Simulation summary

compound & space group & method & result \\
\hline
LaYAgAu & Amm2 & r2SCAN meta-GGA & imaginary part of the dielectric constant due to interband transitions at 3 eV 6.7; imaginary part of the dielectric constant due to interband transitions at 5 eV 5.4 \\
Ca2Pd2Si & C2/c & r2SCAN meta-GGA & imaginary part of the dielectric constant due to interband transitions at 3 eV 6.4; imaginary part of the dielectric constant due to interband transitions at 5 eV 5.6 \\
Sr₂CaMg₉ & R3̄m & r2SCAN meta-GGA & imaginary part of the dielectric constant due to interband transitions at 0.5 eV 87; imaginary part of the dielectric constant due to interband transitions at 0.75 eV 56; imaginary part of the dielectric constant due to interband transitions at 1 eV 37; imaginary part of the dielectric constant due to interband transitions at 1.25 eV 20; imaginary part of the dielectric constant due to interband transitions at 1.5 eV 12; imaginary part of the dielectric constant due to interband transitions at 2 eV 10 \\
NbAuZn & I4mm & r2SCAN meta-GGA & imaginary part of the dielectric constant due to interband transitions at 3 eV 14; imaginary part of the dielectric constant due to interband transitions at 5 eV 13 \\
MnNiAl₂ & P4/mmm & r2SCAN meta-GGA & imaginary part of the dielectric constant due to interband transitions at 0.5 eV 9.4; imaginary part of the dielectric constant due to interband transitions at 0.75 eV 4.4; imaginary part of the dielectric constant due to interband transitions at 1 eV 9.8; imaginary part of the dielectric constant due to interband transitions at 1.25 eV 14; imaginary part of the dielectric constant due to interband transitions at 1.5 eV 13; imaginary part of the dielectric constant due to interband transitions at 2 eV 12 \\
Ta₂PdSe₄S₂ & C2/m & r²SCAN+rVV10 & imaginary part of the dielectric constant due to interband transitions at 3 eV 10; imaginary part of the dielectric constant due to interband transitions at 5 eV 11 \\
Rb₃Ag₂MgBr₉ & P3̄m1 & r²SCAN+rVV10 & imaginary part of the dielectric constant due to interband transitions at 0.5 eV 21; imaginary part of the dielectric constant due to interband transitions at 0.75 eV 11; imaginary part of the dielectric constant due to interband transitions at 1 eV 11; imaginary part of the dielectric constant due to interband transitions at 1.25 eV 3.1; imaginary part of the dielectric constant due to interband transitions at 1.5 eV 1.5; imaginary part of the dielectric constant due to interband transitions at 2 eV 1.8 \\
LaMg₂PtSn & I4mm & r2SCAN meta-GGA & imaginary part of the dielectric constant due to interband transitions at 0.5 eV 30; imaginary part of the dielectric constant due to interband transitions at 0.75 eV 20; imaginary part of the dielectric constant due to interband transitions at 1 eV 25; imaginary part of the dielectric constant due to interband transitions at 1.25 eV 24; imaginary part of the dielectric constant due to interband transitions at 1.5 eV 33; imaginary part of the dielectric constant due to interband transitions at 2 eV 16 \\
La₅Ni₂As & I4/mcm & r2SCAN meta-GGA & imaginary part of the dielectric constant due to interband transitions at 3 eV 11; imaginary part of the dielectric constant due to interband transitions at 5 eV 6.4 \\
ScZn₂Al & Ama2 & r2SCAN meta-GGA & imaginary part of the dielectric constant due to interband transitions at 3 eV 12; imaginary part of the dielectric constant due to interband transitions at 5 eV 11 \\
YZr₃Rh₄ & R3̄m & r2SCAN meta-GGA & imaginary part of the dielectric constant due to interband transitions at 3 eV 12; imaginary part of the dielectric constant due to interband transitions at 5 eV 12 \\
Ba₂PdIn₇ & P4̄m2 & r2SCAN meta-GGA & imaginary part of the dielectric constant due to interband transitions at 0.5 eV 59; imaginary part of the dielectric constant due to interband transitions at 0.75 eV 42; imaginary part of the dielectric constant due to interband transitions at 1 eV 23; imaginary part of the dielectric constant due to interband transitions at 1.25 eV 18; imaginary part of the dielectric constant due to interband transitions at 1.5 eV 29; imaginary part of the dielectric constant due to interband transitions at 2 eV 21 \\
Ca₂NiAu & Amm2 & r2SCAN meta-GGA & imaginary part of the dielectric constant due to interband transitions at 0.5 eV 14; imaginary part of the dielectric constant due to interband transitions at 0.75 eV 31; imaginary part of the dielectric constant due to interband transitions at 1 eV 26; imaginary part of the dielectric constant due to interband transitions at 1.25 eV 21; imaginary part of the dielectric constant due to interband transitions at 1.5 eV 20; imaginary part of the dielectric constant due to interband transitions at 2 eV 15 \\
La2YGaO & P4/mmm & r2SCAN meta-GGA & imaginary part of the dielectric constant due to interband transitions at 0.5 eV 18; imaginary part of the dielectric constant due to interband transitions at 0.75 eV 31; imaginary part of the dielectric constant due to interband transitions at 1 eV 25; imaginary part of the dielectric constant due to interband transitions at 1.25 eV 29; imaginary part of the dielectric constant due to interband transitions at 1.5 eV 34; imaginary part of the dielectric constant due to interband transitions at 2 eV 17 \\
Mg₆RhBi₂ & Immm & r²SCAN+rVV10 & imaginary part of the dielectric constant due to interband transitions at 0.5 eV 48; imaginary part of the dielectric constant due to interband transitions at 0.75 eV 20; imaginary part of the dielectric constant due to interband transitions at 1 eV 10; imaginary part of the dielectric constant due to interband transitions at 1.25 eV 9.9; imaginary part of the dielectric constant due to interband transitions at 1.5 eV 12; imaginary part of the dielectric constant due to interband transitions at 2 eV 10 \\
La₂NiCu₃As₄ & P4̄m2 & r2SCAN meta-GGA & imaginary part of the dielectric constant due to interband transitions at 0.5 eV 49; imaginary part of the dielectric constant due to interband transitions at 0.75 eV 29; imaginary part of the dielectric constant due to interband transitions at 1 eV 17; imaginary part of the dielectric constant due to interband transitions at 1.25 eV 14; imaginary part of the dielectric constant due to interband transitions at 1.5 eV 18; imaginary part of the dielectric constant due to interband transitions at 2 eV 20 \\